DFT results

NaInTe2 in I4/mcm by G₀W₀@r2SCAN → least direct gap by G0W0 from r2SCAN 1.96 eV, excess of the least direct gap over the band gap by G0W0 from r2SCAN 0.19 eV
BiInTe (bismuth indium telluride) in Pnma, start: r²SCAN by G₀W₀@r2SCAN → least direct gap by G0W0 from r2SCAN 1.05 eV, excess of the least direct gap over the band gap by G0W0 from r2SCAN 0.00 eV